{"compound": "β-Si3N4(10-10) (NH2: 4.5 nm⁻², NH: 4.5 nm⁻²)", "system": "etch step (*N)2SiF2 + HF(g) → (*N)SiF3 + *NH (HF breaking the Si-N back bond, with a neighbouring group of the surface as the proton's relay; once the site has reacted with 1 HF), 1.32 nm² cell", "method": "rev-vdW-DF2//r²SCAN+rVV10", "remark": "not checked against measurements", "adsorption energy before reaction (negative if bound) [eV]": -0.89, "reaction energy (from the separated reactants to the product) [eV]": -0.93}
{"compound": "α-cristobalite SiO2(101) with 4.9 single silanols per nm²", "system": "reaction In-O-H* + SiCl4 → In-O-SiCl3* + HCl (next cycle's ligand exchange; following O-H* + InMe3 → O-InMe2* + CH4 and then O-InMe2* + H2O → O-InMe(OH)* + CH4 and then O-InMe(OH)* + H2O → O-In(OH)2* + CH4; the grafted In is bonded to one O and one OH of the surface), 1.63 nm² cell", "method": "HSE06-D3(BJ)//r²SCAN+rVV10", "remark": "not checked against measurements; the starting surface has a lower form", "adsorption energy before reaction (negative if bound) [eV]": -0.58, "reaction energy (from the separated reactants to the separated products, at the best site found) [eV]": -0.72}